DFT results

- Pd4Bi3 (I4/mmm), (101) surface, 10.4 Å film: HSE03 density of states within about 0.2 eV of the Fermi level 0.382 states/eV per atom
- BaAuSn (Imm2): r2SCAN+SOC (remark: doubtful: it includes the strain energy of another functional's geometry) energy of formation -0.81 eV per atom
- Ag2TiTe3 (Cmc21): r²SCAN energy of formation -0.36 eV per atom
- La2Au4Ga3Al (C222, #21), substitutional Pd impurity at the Au site (Pd_Au) (site 2 of 3), substitution level 1/12: r²SCAN lattice constant a 6.261 Å, lattice constant b 6.325 Å, lattice constant c 10.46 Å, mean distance from the doped site to its 4 nearest neighbours 2.567 Å, change in volume per atom -0.470 %
- Sc4GeO8(100) surface (C2/m, #12), slab thickness = 10.1 Å: HSE theoretical smallest direct gap 5.770 eV
- Au3Cu(100) surface (I4/mmm, #139), slab thickness = 9.9 Å: LDA (VWN) density of states within about 0.2 eV of the Fermi level 0.270 states/eV per atom
- Pb2CdSSe2 (I4mm), (110) surface, 11.9 Å film: r²SCAN surface energy 0.17 J/m²
- WSTe (R3m, #160), free-standing 2D crystal, 4L: HISS (remark: doubtful) ionization potential 3.99 eV
- FeCoSi (P-3m1, #164): CHGNet 0.3.0 (machine-learned potential) energy of mixing from Fe2Si and Co2Si in the P-3m1 structure -28.34 meV/atom
- K3LaBr6 (R-3): r²SCAN lattice constant a 8.311 Å, lattice constant c 20.52 Å
- In3AlN4 (R-3m), (11-20) surface, 4.8 Å film: PBEsol+D3 (remark: doubtful: it includes the strain energy of another functional's geometry) surface energy 2.27 J/m²
- InSn2Te3(11-20) surface (P-3m1, #164), slab thickness = 4.4 Å: r²SCAN surface energy 0.19 J/m²
- CaNbVO6 (Cm, #8): DFT-LDA (remark: doubtful: it includes the strain energy of another functional's geometry) energy of formation -3.05 eV per atom
- CuRhGe (P-62m), Al substituting for Ge (next to 6 Cu and 3 Rh), 1 in 9: r²SCAN substitution energy -0.47 eV
- Nb2Rh(101) surface (I4/mcm, #140), slab thickness = 8.0 Å: vdW-DF-C09 density of states within about 0.2 eV of the Fermi level 1.192 states/eV per atom
- TaNi2P2, (11-20)-oriented film, ≈15-Å-thick layer with the outermost Ni substituted by Ru, indices in the ordered crystal's lattice basis: r²SCAN density of states within about 0.2 eV of the Fermi level 0.527 states/eV per atom
- Ni3GeSi(11-20) surface (P-6m2, #187), slab thickness = 11.4 Å: mBEEF density of states within about 0.2 eV of the Fermi level 0.505 states/eV per atom
- Zr3C2O (C2/m): SevenNet-0 (machine-learned potential) (remark: without LO-TO splitting) top optical phonon 573 cm⁻¹
- C2HO2 (P21/m, #11), substitutional Br impurity at the O site (Br_O) (site 4 of 4), substitution level 1/16: rev-vdW-DF2 substitution energy 3.94 eV
- Rh2Pt3 (I4/mmm, #139): PET-MAD-S 1.6 (machine-learned potential) volume 14.7 Å³ per atom
- Ti2MoC3(001) surface (Pnma, #62), slab thickness = 13.7 Å: HSE theoretical band gap 0.00 eV
- Hf4NbMoC5N (P1, #1): r2SCAN+SOC (remark: doubtful: it includes the strain energy of another functional's geometry) energy of mixing from Hf4NbMoN6 and Hf4NbMoC6 in the Amm2 structure -3.537 meV/atom
- L21 Co2FeSi, substitutional Ru impurity at the Co site (Ru_Co), substitution level 1/16: r²SCAN (remark: doubtful) net spin moment of the cell 46.84 μB
- Y5AgIn4 (P4/mmm, #123): WC+SOC theoretical band gap 0.00 eV
- CaScAuTe3(100) surface (P21/m, #11), slab thickness = 7.8 Å: GGA-PBEsol surface energy 0.65 J/m²
- La2Mo2C3 (C2/m, #12): PET-MAD-S 1.6 (machine-learned potential) bulk modulus 110 GPa
- Sr2Au2Bi(110) surface (Cmmm, #65), slab thickness = 13.5 Å: HSE (remark: doubtful: it includes the strain energy of another functional's geometry) surface energy 0.80 J/m²
- Ti8C3N2 (C2/m, #12): r2SCAN+rVV10 density of states within about 0.4 eV of the Fermi level 0.460 states/eV per atom
- MgZn2S3(100) surface (I-4m2, #119), slab thickness = 5.8 Å: AM05 electron affinity 3.25 eV
- AlSb (F-43m), V substituting for Al, 1 in 16: GGA-PBEsol theoretical widest gap near the Fermi level 0.608 eV, theoretical gap between filled and empty levels 0.608 eV [measured: undoped AlSb (sphalerite, F-43m): band gap = 1.6 eV (298 K)]
- CuFe4NiO8 (C2/m, #12): r2SCAN+rVV10 (remark: doubtful) largest spin moment on one atom 4.092 μB
- LaIrSbO (P4/nmm), (100) surface, 6.3 Å film: r²SCAN surface energy 1.13 J/m²